First-principles data

- TiNbRhIr (I-4m2, tetragonal): DFT (r2SCAN) Im ε_inter at ħω = 0.5 eV 68, Im ε_inter at ħω = 0.75 eV 34, Im ε_inter at ħω = 1 eV 19, Im ε_inter at ħω = 1.25 eV 19, Im ε_inter at ħω = 1.5 eV 20, Im ε_inter at ħω = 2 eV 29
- Sc6Sn2CN (P4/mmm, tetragonal): DFT (r2SCAN) Im ε_inter at ħω = 3 eV 12, Im ε_inter at ħω = 5 eV 9.3
- In2SnSe (I-42d, tetragonal): r2SCAN+rVV10 Im ε_inter at ħω = 0.5 eV 2.7, Im ε_inter at ħω = 0.75 eV 2.8, Im ε_inter at ħω = 1 eV 3.2, Im ε_inter at ħω = 1.25 eV 6.0, Im ε_inter at ħω = 1.5 eV 13, Im ε_inter at ħω = 2 eV 13
- La2AuAl2 (C2/m): DFT (r2SCAN) Im ε_inter at ħω = 0.5 eV 72, Im ε_inter at ħω = 0.75 eV 46, Im ε_inter at ħω = 1 eV 32, Im ε_inter at ħω = 1.25 eV 27, Im ε_inter at ħω = 1.5 eV 23, Im ε_inter at ħω = 2 eV 21
- Sc4AsTe2Se (P2/m, monoclinic): DFT (r2SCAN) Im ε_inter at ħω = 0.5 eV 36, Im ε_inter at ħω = 0.75 eV 8.8, Im ε_inter at ħω = 1 eV 5.6, Im ε_inter at ħω = 1.25 eV 11, Im ε_inter at ħω = 1.5 eV 13, Im ε_inter at ħω = 2 eV 6.5
- BaMg3Au (Pm-3m, cubic): DFT (r2SCAN) Im ε_inter at ħω = 3 eV 11, Im ε_inter at ħω = 5 eV 2.3
- Sc2MgAu3 (P4/mmm, tetragonal): DFT (r2SCAN) Im ε_inter at ħω = 3 eV 7.3, Im ε_inter at ħω = 5 eV 5.8
- Hf3CoAl3Si2 (P-62m): DFT (r2SCAN) Im ε_inter at ħω = 3 eV 18, Im ε_inter at ħω = 5 eV 12
- Y3IrPd2Sn3 (P-62m, hexagonal): DFT (r2SCAN) Im ε_inter at ħω = 3 eV 18, Im ε_inter at ħω = 5 eV 8.0
- Mg4Pt2In5 (P2/m, monoclinic): DFT (r2SCAN) Im ε_inter at ħω = 3 eV 7.4, Im ε_inter at ħω = 5 eV 3.0
- Ca2LaPd4Ga2 (C2/m, monoclinic): DFT (r2SCAN) Im ε_inter at ħω = 0.5 eV 96, Im ε_inter at ħω = 0.75 eV 49, Im ε_inter at ħω = 1 eV 35, Im ε_inter at ħω = 1.25 eV 23, Im ε_inter at ħω = 1.5 eV 15, Im ε_inter at ħω = 2 eV 8.7
- MnFeIr4Ga2 (P4/mmm, tetragonal): DFT (r2SCAN) Im ε_inter at ħω = 3 eV 21, Im ε_inter at ħω = 5 eV 9.6
- YMg4Pt (Pmma, orthorhombic): DFT (r2SCAN) Im ε_inter at ħω = 0.5 eV 79, Im ε_inter at ħω = 0.75 eV 51, Im ε_inter at ħω = 1 eV 39, Im ε_inter at ħω = 1.25 eV 33, Im ε_inter at ħω = 1.5 eV 29, Im ε_inter at ħω = 2 eV 16
- CaAg2Ge (Cm, monoclinic): DFT (r2SCAN) Im ε_inter at ħω = 3 eV 13, Im ε_inter at ħω = 5 eV 4.6
- CaIrIn6 (P4/mmm, tetragonal): DFT (r2SCAN) Im ε_inter at ħω = 3 eV 14, Im ε_inter at ħω = 5 eV 5.5
- YAg4In (F-43m, cubic): DFT (r2SCAN) Im ε_inter at ħω = 0.5 eV 1.1, Im ε_inter at ħω = 0.75 eV 30, Im ε_inter at ħω = 1 eV 73, Im ε_inter at ħω = 1.25 eV 98, Im ε_inter at ħω = 1.5 eV 63, Im ε_inter at ħω = 2 eV 32
- CrMn2AlC (P4/mmm, tetragonal): DFT (r2SCAN) Im ε_inter at ħω = 3 eV 13, Im ε_inter at ħω = 5 eV 11
- TiV2Sn (P42/mmc, tetragonal): DFT (r2SCAN) Im ε_inter at ħω = 0.5 eV 52, Im ε_inter at ħω = 0.75 eV 37, Im ε_inter at ħω = 1 eV 35, Im ε_inter at ħω = 1.25 eV 32, Im ε_inter at ħω = 1.5 eV 28, Im ε_inter at ħω = 2 eV 23
- YV6Ge6 (Immm): DFT (r2SCAN) Im ε_inter at ħω = 3 eV 15, Im ε_inter at ħω = 5 eV 16
- Sr3ZnIn (Cmcm, orthorhombic): DFT (r2SCAN) Im ε_inter at ħω = 0.5 eV 82, Im ε_inter at ħω = 0.75 eV 53, Im ε_inter at ħω = 1 eV 29, Im ε_inter at ħω = 1.25 eV 19, Im ε_inter at ħω = 1.5 eV 16, Im ε_inter at ħω = 2 eV 8.5
- Y2MnCoSi2 (P-4m2, tetragonal): DFT (r2SCAN) Im ε_inter at ħω = 3 eV 12, Im ε_inter at ħω = 5 eV 7.8
- NbNiPd2 (Pmmn, orthorhombic): DFT (r2SCAN) Im ε_inter at ħω = 3 eV 28, Im ε_inter at ħω = 5 eV 9.9
- Y6C2OSe3 (C2/m, monoclinic): DFT (r2SCAN) Im ε_inter at ħω = 3 eV 3.9, Im ε_inter at ħω = 5 eV 7.1
- Ca3AgZn3 (C2/m, monoclinic): DFT (r2SCAN) Im ε_inter at ħω = 3 eV 3.5, Im ε_inter at ħω = 5 eV 3.3
- AgCu3V4O12 (Im-3, cubic): DFT (r2SCAN) Im ε_inter at ħω = 3 eV 5.9, Im ε_inter at ħω = 5 eV 6.0
- TiPdP (P-62m, hexagonal): DFT (r2SCAN) Im ε_inter at ħω = 0.5 eV 32, Im ε_inter at ħω = 0.75 eV 25, Im ε_inter at ħω = 1 eV 29, Im ε_inter at ħω = 1.25 eV 23, Im ε_inter at ħω = 1.5 eV 21, Im ε_inter at ħω = 2 eV 25
- Mg8CuAu2 (Immm, orthorhombic): DFT (r2SCAN) Im ε_inter at ħω = 3 eV 7.9, Im ε_inter at ħω = 5 eV 1.8
- CaPd5 (P6/mmm, hexagonal): DFT (r2SCAN) Im ε_inter at ħω = 3 eV 9.7, Im ε_inter at ħω = 5 eV 4.7
- MgPd6As4 (P-6m2, hexagonal): DFT (r2SCAN) Im ε_inter at ħω = 3 eV 11, Im ε_inter at ħω = 5 eV 8.1
- Cu5AuGe (Cmmm, orthorhombic): DFT (r2SCAN) Im ε_inter at ħω = 3 eV 9.7, Im ε_inter at ħω = 5 eV 5.6
- FeNiPt2 (P4/mmm, tetragonal): DFT (r2SCAN) Im ε_inter at ħω = 0.5 eV 48, Im ε_inter at ħω = 0.75 eV 39, Im ε_inter at ħω = 1 eV 30, Im ε_inter at ħω = 1.25 eV 28, Im ε_inter at ħω = 1.5 eV 29, Im ε_inter at ħω = 2 eV 28
- Pd6GeSb2 (P-62m, hexagonal): DFT (r2SCAN) Im ε_inter at ħω = 0.5 eV 31, Im ε_inter at ħω = 0.75 eV 45, Im ε_inter at ħω = 1 eV 31, Im ε_inter at ħω = 1.25 eV 23, Im ε_inter at ħω = 1.5 eV 22, Im ε_inter at ħω = 2 eV 26